| compound | functional | computed bandgap of MoSe2 [eV] | computed bandgap of In2Se3-tet [eV] |
|---|---|---|---|
| In2Se3-tet on MoSe2 | HSE06 with r2SCAN's spin-orbit shift | 1.795 | 1.504 |